When a Sr–Y defect pair (SrHf–YZr) in HfZrO4 [Pc] (polar orthorhombic phase, Hf and Zr in alternate (001) planes, charge -1, atom: Y with 8 O at 2.11 to 3.06 Å, part of the defect) is calculated with r2SCAN, the net Bader charge on Y in the ground state is 2.22 e. We ran r2SCAN on a Ge–Se defect pair (GeSi–SeSi) in Si (total magnetization (μB): 0 for q = +2, 1 for q = +1) (remark: this method missed its lab check) and found that its trap level E_t − E_v (+1/+2) is 0.24 eV and its trap depth E_c − E_t (+1/+2) is 0.54 eV. We ran HSE06 on r²SCAN geometries on an O atom (bonded to 2 In and 2 Zn; 2.98 Å from the defect) at an O vacancy with one H 3.6 Å away (charge -1; as H on metal; the missing O was bonded to 2 In and 2 Zn; the metals nearest to the vacant site are In at 1.8 Å, In at 2.1 Å, Zn at 2.3 Å, Zn at 2.4 Å and In at 3.5 Å) in amorphous In-Ga-Zn-O (In:Ga:Zn = 1:1:4) (remark: such values missed their lab check; a learned potential made the glass; it may ionize in a larger cell; metals trap two of the electrons, and in HSE06 such forms are almost never as stable as charge +1) and found that its ¹⁷O quadrupole coupling C_Q (eQV_zz/h) is -1.83 MHz. We ran HSE06 on r²SCAN geometries on an O atom (bonded to 2 Ga and 1 Zn at 1.84 to 1.91 Å) in amorphous gallium-zinc oxide (2:1 Ga:Zn) (undefected host, quenched structure no. 8) (remark: such values missed their lab check; a learned potential made the glass) and found that its ¹⁷O quadrupole coupling C_Q (eQV_zz/h) is 5.21 MHz. We ran HSE06 on V_O in a-In-W-O (In:W = 14:1) (O site adjacent to 2 × In, average of 3 such sites) (remark: a learned potential made the glass; probably too shallow; leaves out levels buried in the valence band; some of its traps are shallow in r2SCAN, and may ionise in a larger cell) and found that its filled Kohn-Sham defect level relative to the conduction band minimum, charge 0 is -0.79 eV. When a Ga–Si defect pair (GaAl–SiAl) in AlN (net charge -1 e) is calculated with r2SCAN (remark: such values missed their lab check), the N 1s XPS binding energy shift from the pristine host (initial-state approximation, one atom 1.1 Å away from the defect center) is -0.74 eV, the N 1s XPS binding energy shift from the pristine host (initial-state approximation, one atom 2.1 Å away from the defect center) is 0.44 eV, the mean initial-state N 1s binding energy shift of 2 atoms at 2.6 Å from the defect centre, relative to the pristine crystal is -0.54 eV, the mean initial-state N 1s binding energy shift of 2 atoms at 2.9 Å from the defect centre, relative to the pristine crystal is 0.32 eV, the N 1s XPS binding energy shift from the pristine host (initial-state approximation, one atom 4.1 Å away from the defect center) is -1.88 eV and the N 1s XPS binding energy shift from the pristine host (initial-state approximation, one atom 4.5 Å away from the defect center) is -0.22 eV. We ran r2SCAN on a freestanding 0.64-nm-thick (11-20)-oriented thin film of Al3Ir [P63/mmc] (3-atomic-layer-thick film) (remark: not checked against measurements) and found that its E − E_bulk per atom at 0 K is 0.440 eV per atom and its effective surface energy γ_eff at 0 K (excess energy per nominal area) is 1.48 J/m^2. We ran TASK on r²SCAN+rVV10 geometries on a shorted capacitor of tetragonal (P4mm) KNbO3 (001) between SrO-ended SrMoO3(001) electrodes (17 cation planes thick, ending in NbO2, cubic perovskite SrMoO3 strained to fit the film, started as one domain, polarity named as it started) (remark: the same calculation in HSE06 missed its lab check; the film split into two opposed domains, so its polarization and field are only means; sensitive to the k-mesh; carriers spilled into the film in r2SCAN+rVV10, so barriers and fields reflect a pinned band edge, not the interface; rough, as the potential in the film isn't linear) and found that its n-type Schottky barrier with polarisation pointing away from the interface is -0.36 eV, its electron Schottky barrier height with polarization pointing toward the interface is -0.35 eV, its E_F − E_V at the interface that the polarisation points away from is 2.78 eV and its p-type Schottky barrier with polarisation pointing towards the interface is 2.76 eV.